We ran SevenNet-l3i5 (machine-learned potential) on a neutral Ge-on-Se antisite defect (GeSe) (site 1 of 3) in GeLa₈Se₇ [I4/mmm] (vs. pure elements, 32 atoms/cell) and found that its energy of formation is 2.22 eV.

When HfLi₂Pb₂Rh₂Ti [P4̄m2] is calculated with EV93, the strong-absorption onset (α = 10 μm⁻¹) is 1.477 eV, the reflectance at 589 nm is 56.61 %, the refractive index n (λ = 589 nm) is 5.208, the k (589 nm) is 3.077, the refractive index n (λ = 193 nm) is 1.127 and the k (193 nm) is 2.192.